Computed values

When RbK2Au3As2 (R-3m) is calculated with r2SCAN+rVV10, the electron density of states mass is 0.29 m_e, the effective density of conduction states at 300 K is 4e+18 per cm³, the distance to the next conduction band is 0.73 eV, the hole mass is 0.55 m_e, the hole density of states mass is 1.1 m_e and the effective density of valence states at 300 K is 3.1e+19 per cm³.

When La2O6ScY (P21/c, no. 14) is calculated with r2SCAN shifted to the HSE06 gap, the refractive index at 589 nm (perpendicular to the ab plane) is 2.01, the refractive index at 589 nm (along b) is 2.04 and the refractive index at 589 nm (along a) is 2.06.

We ran r2SCAN+rVV10 on HgSe4SiTl2 (I-42m, no. 121) and found that its electrons per atom (filled shells, Se 4p) is 4.6 and its band centre from the valence band top (filled shells, Se 4p) is -2.40 eV.

When BiCl6MnNa (P-31c, no. 163) is calculated with r2SCAN+U+rVV10, the hole mass (in the ab plane) is 26 m_e and the hole mass (along c) is 25 m_e.

We ran r2SCAN on Y3Mg4 (P63/m) and found that its site moments (Y) is 0.05 μB.

We ran r2SCAN on Rb3Sc2CrS6 (C2/m) and found that its band centre from the valence band top (filled shells, S 3p) is -1.93 eV.

When As2CdMgRb2 (P-4m2, no. 115) is calculated with HSE06, the calculated least direct gap is 1.27 eV and the calculated band gap with spin-orbit coupling is 1.10 eV.

We ran r2SCAN+rVV10 on Ba5PuS6 (C2/m, no. 12) and found that its states at Fermi level with spin-orbit coupling is 0.46 per eV per atom.

We ran r2SCAN on AgHfIn (Pmmn, no. 59) and found that its mean Bader charge (Hf) is 0.83 e, its mean Bader charge (Ag) is -0.30 e and its mean Bader charge (In) is -0.52 e.

We ran r2SCAN+rVV10 on PdRb2Se16 (P-4b2, no. 117) and found that its bulk modulus is 20 GPa.

We ran r2SCAN on La6Rh3Zn (P21/m, no. 11) and found that its electrons per atom (filled shells, Zn 3d) is 9.9 and its band centre from the Fermi level (filled shells, Zn 3d) is -7.24 eV.

We ran r2SCAN on AlAu4Ga (P4/mmm, no. 123) and found that its electrons per atom (filled shells, Al 3p) is 2.4 and its band centre from the Fermi level (filled shells, Al 3p) is -4.67 eV.